DFT results

A Cl atom (in Cl3Si; bonded to Si; one of 2 alike) of reacted SiCl4 (split into Cl3Si (on Hf and O) and Cl (on Hf)) on pristine (001) facet of m-HfO₂ (adsorbate coverage of 0.95 per nm²) was studied in r²SCAN on r²SCAN+rVV10 geometries (remark: the surface is metastable, as it has a lower form; includes a rearrangement of the slab; other products may be lower), where its Bader atomic charge q(Cl) in the electronic ground state equals -0.72 e, its q_Bader(Cl) with the core hole (hole charge included) equals 0.06 e, its gain in QTAIM electron population of the adsorbate due to the core hole (exaggerates the charge transfer) equals 0.15 and its range of initial-state Cl 2p3/2 core-level shifts among like atoms (max − min) equals 0.07 eV. A Cl atom (in Cl2HSi; bonded to Si; Cl-Si 2.04 Å) of reacted SiHCl3 (split into Cl2HSi (on O) and Cl (on Zn)) on hydroxylated wurtzite ZnO(0001), with 5.6 bridging OH per nm² (coverage 0.92 per nm²) was studied in r²SCAN on r²SCAN+rVV10 geometries (remark: the slab has an unscreened polarization field; other products may be lower), where its Bader atomic charge q(Cl) in the electronic ground state equals -0.76 e, its q_Bader(Cl) with the core hole (hole charge included) equals 0.03 e and its gain in QTAIM electron population of the adsorbate due to the core hole (exaggerates the charge transfer) equals 0.17.